Simulation summary

Task: estimate the DFT (PBEsol) result for magnesium gallium nitride (Mg6Ga2N) (space group Fm-3m).
Answer: bulk modulus 57 GPa

Task: estimate the SevenNet-l3i5 (machine-learned potential) result for rubidium silver aluminum iodide (Rb2AgAlI6) (space group Fm-3m).
Answer: bulk modulus 19 GPa

Q: What does hybrid DFT (HSE06) give for intermetallic CrCo2 (space group P6_3/mmc)?
A: The bulk modulus is 285 GPa.

Q: What does PET-OMat-S (machine-learned potential) give for Hg2SiGeP4 (space group I-4)?
A: The bulk modulus is 69 GPa.

Q: What does SevenNet-0+D3(BJ) (machine-learned potential) give for Al4GeSiO10 (space group Amm2)?
A: The bulk modulus is 209 GPa.

Q: What does PET-OMAD-S (machine-learned potential) give for intermetallic AgCu2Zn4 (space group I4/mmm)?
A: The bulk modulus is 109 GPa.

Q: What does MACE-MPA-0 (machine-learned potential) give for BaAuIn5 (space group P4/mmm)?
A: The bulk modulus is 38 GPa.

Q: What does DFT (PBEsol) give for Sc6Si2Te3Se (space group C2) (remark: doubtful: it relaxed to a cell whose proportions differ from the given one's by over 8%)?
A: The bulk modulus is 75 GPa.

Q: What does DFT (PBEsol) give for Sr2PBr (space group I4_1/amd)?
A: The bulk modulus is 34 GPa.

Task: estimate the MACE-MPA-0 (machine-learned potential) result for LaRh2B2N (space group I4/mmm).
Answer: bulk modulus 198 GPa

Task: estimate the DFT (PBEsol) result for Ca4PTe2Cl (space group I4/mmm).
Answer: bulk modulus 39 GPa

Q: What does hybrid DFT (HSE06) give for intermetallic ScCuIn (space group P6_3/mmc)?
A: The bulk modulus is 83 GPa.